Calculated properties

Formula, Case, Method, Remark, Kinetic energy of the Cl along the normal (at 10.26 fs) [eV], Kinetic energy of the Cl along the normal (at 22.32 fs) [eV], Kinetic energy of the Cl along the normal (at 36.21 fs) [eV], Kinetic energy of the Cl along the normal (at 49.36 fs) [eV], Kinetic energy of the Cl along the normal (at 67.1 fs) [eV], Kinetic energy of the Cl along the normal (at 83.32 fs) [eV]
initially adsorbate-free Al(111) slab with Cl added at an areal density of 1.2 nm⁻², "recoil ejection of Cl from the surface, single recoil event of 4.799 eV, outermost Cl knocked outward at 0° to the surface normal, 1 Cl-Al bond to the substrate, 0.83 nm² supercell at 0 K", r2SCAN molecular dynamics, the fragment may still share charge with the slab where its flight was stopped, 4.12, 3.14, 2.36, 1.88, 1.51, 1.30